DFT results

monoclinic Pt3S3Se5Zr (space group Pm) was studied in r²SCANh, where its computed direct band gap equals 1.120 eV.
tetragonal AgCdSn2Sr (space group I-4m2) was studied in r²SCAN, where its volume equals 26.8 Å³ per atom.
monoclinic Cd2Hg2Mg2S5Te (space group C2) (+1.5% uniaxial strain along [010]) was studied in GGA-PBEsol (remark: without LO-TO splitting), where its highest phonon wavenumber at q = 0 (without LO–TO splitting) equals 336 cm⁻¹.
half-Heusler PdSbY (-3.6% biaxial strain in the (001) plane) was studied in r²SCAN, where its volume equals 22.8 Å³ per atom.